dissociative electron attachment to gas-phase SeOCl2 yielding SeOCl⁻ + Cl; B2GP-PLYP-D3(BJ)//ωB97X-D3(BJ) (remark: not checked against measurements; a ground state's spin is unsure); 0 K thermochemical threshold energy -0.02 eV